First-principles data

hydroxylated α-cristobalite SiO2(101) (single silanols, 4.9 OH/nm²), Ge atom (in C8H24GeO2SbSi2; bonded to 2 O and Sb, and to O of the surface) of the adsorbed product of the step O-Ge(OMe)3* + Sb(SiMe3)3 → O-Ge(OMe)2(Sb(SiMe3)2)* + SiMe3(OMe) (earlier: Ge(OMe)4 binds at O-H and loses OMe as MeOH), coverage = 0.61/nm2 by r²SCAN ΔSCF on r²SCAN+rVV10 geometries (remark: not checked against measurements; a 3p hole stands in for the 3d one; the product may have lower forms) => initial-state part of the Ge 3d5/2 shift (relative to Ge bonded to 4 O in gaseous Ge(OMe)4) 0.91 eV